Formula  Symmetry  Functional  Result
Ni2 Sc3 Y1  C2/m  r²SCAN  principal component of the electric field gradient at the yttrium site 4.51 ×10²¹ V/m²; quadrupole asymmetry parameter for yttrium 0.04
Tl2TeSe2  C2/c  r²SCAN+rVV10  principal component of the electric field gradient at the thallium site -10.2 ×10²¹ V/m²; quadrupole asymmetry parameter for thallium 0.61; principal component of the electric field gradient at the tellurium site 89.6 ×10²¹ V/m²; quadrupole asymmetry parameter for tellurium 0.03; principal component of the electric field gradient at the selenium site 44.6 ×10²¹ V/m²; quadrupole asymmetry parameter for selenium 0.63